DFT results

Q: What does r2SCAN give for Mg6AuGa (space group I4/mmm)?
A: The lattice constant a is 4.893 Å, the lattice constant c is 13.36 Å, the density is 4.282 g/cm³, the mean distance to the nearest neighbour is 2.909 Å and the shortest distance between two atoms is 2.866 Å.

Task: estimate the PET-OMat-S (machine-learned potential) result for LaScCu3Ni (space group P3m1).
Answer: energy of formation -0.26 eV per atom

Task: estimate the DD-RSH-CAM result for a sulfur-on-selenium substitution in magnesium indium selenide (space group I-42m) (5% S doping) (remark: doubtful: the k-mesh, or the interpolation on it, may be too coarse).
Answer: calculated widest gap near the Fermi level 2.495 eV and calculated gap between filled and empty levels 2.495 eV

Task: estimate the HISS result for a (101) film of Pt4Ag (about 10 Å thick ({531} on the underlying cubic axes)).
Answer: density of states within about 0.2 eV of the Fermi level 0.704 states/eV per atom

Q: What does r2SCAN give for HfTi3C2As2 (space group P3m1)?
A: The lattice constant a is 3.279 Å, the lattice constant c is 11.97 Å, the density is 7.389 g/cm³, the mean distance to the nearest neighbour is 2.312 Å and the shortest distance between two atoms is 2.201 Å.

Task: estimate the r2SCAN result for S substituting for P (8-fold site) in La2Cu2P3 (space group P-1) (1 in 12).
Answer: density of states within about 0.4 eV of the Fermi level 0.277 states/eV per atom

Task: estimate the r2SCAN+D3(BJ)-ATM result for a neutral Ga vacancy (site 1 of 3) in Ga7N3As4 (space group R3) (42-atom cell) (remark: doubtful: the moment doesn't fit the electron count, so bands are partly filled on this k-mesh).
Answer: net spin moment of the cell 0.778 μB and largest spin moment on one atom 0.092 μB

Task: estimate the r2SCAN result for a ZrPdAg(11-20) slab (space group P63/mmc) (film thickness 9.4 Å).
Answer: surface energy 1.47 J/m²